ordered Hf0.5Zr0.5O2 in Pc, No. 7, Sr_{Hf}-Sr_{Hf} associate, ordered alloy structure / HSE06 hybrid DFT (remark: Sr_Hf–Sr_Hf(-4) can rearrange into a lower defect) / metastable (3-/4-) level relative to the valence band maximum: 1.51 eV / metastable (3-/4-) level's depth below the conduction band minimum: 4.07 eV
monoclinic HfO2 in P2_1/c, No. 14, F_{i}-H_{i} associate / r2SCAN meta-GGA (remark: F_i–H_i can rearrange into a lower defect) / metastable (0/-) level relative to the valence band maximum: 4.72 eV / metastable (-/2-) level relative to the valence band maximum: 2.54 eV
gallium nitride (GaN), As_{N}-Mg_{Ga} associate / r2SCAN meta-GGA (remark: As_N–Mg_Ga can rearrange into a lower defect) / metastable (2+/+) level relative to the valence band maximum: -0.29 eV / metastable (+/0) level relative to the valence band maximum: 0.10 eV
α-quartz SiO2, S_{O}-V_{Si} associate / HSE06 hybrid DFT / metastable (2+/+) level relative to the valence band maximum: 4.97 eV / metastable (2+/+) level's depth below the conduction band minimum: 2.81 eV / metastable (+/0) level relative to the valence band maximum: 2.70 eV / metastable (+/0) level's depth below the conduction band minimum: 5.08 eV / metastable (0/-) level relative to the valence band maximum: 5.61 eV / metastable (0/-) level's depth below the conduction band minimum: 2.18 eV
monoclinic ZrO2, C_{O}-Sc_{Zr} associate / r2SCAN meta-GGA (remark: C_O–Sc_Zr(+3) has rearranged away from the named sites) / metastable (4+/3+) level relative to the valence band maximum: 0.94 eV / metastable (3+/2+) level relative to the valence band maximum: 2.37 eV
hexagonal La2O3 in P-3m1, No. 164, point defect C_{O} / r2SCAN meta-GGA (remark: the host may rearrange around C_O(+2)) / metastable (3+/2+) level relative to the valence band maximum: 1.69 eV / metastable (2+/+) level relative to the valence band maximum: 2.27 eV
MgO in Fm-3m, vacancy of Mg next to a vacancy of Mg / HSE06 hybrid DFT (remark: v_Mg–v_Mg(0) can rearrange into a lower defect; the host may rearrange around v_Mg–v_Mg(0)) / metastable (0/-) level relative to the valence band maximum: 1.21 eV / metastable (0/-) level's depth below the conduction band minimum: 5.33 eV
β-Si3N4, C_{N}-Si_{N} associate / r2SCAN meta-GGA (remark: the host may rearrange around C_N–Si_N(+4); C_N–Si_N(+4) may not be converged) / metastable (4+/3+) level relative to the valence band maximum: -0.66 eV
theta-Al2O3, F_{O}-F_{O} associate / HSE06 hybrid DFT / metastable (2+/+) level relative to the valence band maximum: 5.78 eV / metastable (2+/+) level's depth below the conduction band minimum: 0.79 eV / metastable (+/0) level relative to the valence band maximum: 4.82 eV / metastable (+/0) level's depth below the conduction band minimum: 1.75 eV
β-Ga2O3 in C2/m, C on O's site next to a vacancy of O / HSE06 hybrid DFT (remark: C_O–v_O(+6) may not be converged; the host may rearrange around C_O–v_O(+6)) / metastable (6+/5+) level relative to the valence band maximum: 1.84 eV / metastable (6+/5+) level's depth below the conduction band minimum: 2.34 eV
bixbyite Sc2O3, Zr_{Sc}-Zr_{Sc} associate / PBE0 / metastable (2+/+) level relative to the valence band maximum: 5.15 eV / metastable (+/0) level relative to the valence band maximum: 5.09 eV
hafnon (HfSiO4), F_{O}-V_{Si} associate / HSE06 hybrid DFT (remark: F_O–v_Si can rearrange into a lower defect) / metastable (-/2-) level relative to the valence band maximum: 2.53 eV / metastable (-/2-) level's depth below the conduction band minimum: 4.71 eV / metastable (2-/3-) level relative to the valence band maximum: 2.77 eV / metastable (2-/3-) level's depth below the conduction band minimum: 4.47 eV